First-principles data

(0001) slab in vacuum with 6 cation layers cleaved from bulk wurtzite ZnO (space group P6_3mc), adsorbate-free
functional: r2SCAN+rVV10
remark: not checked against measurements; unsure, as the film's gap is nearly or fully closed in r2SCAN+rVV10; only metastable; rough
E(triplet) − E(singlet): 3.2 eV

heavily doped InP (F-43m) with 3.12% substitution of In by Hf ([Hf] = 6.1×10²⁰ cm⁻³), periodically repeated neutral impurities, r2SCAN+rVV10 lattice of the pure host
functional: r2SCAN
remark: not checked against measurements
average linear lattice strain if the cell were allowed to relax: 0.038 %
Δa/a per unit doping concentration: 0.62 Å3
calculated lattice-strain contribution to the doping-induced band gap change: -0.007 eV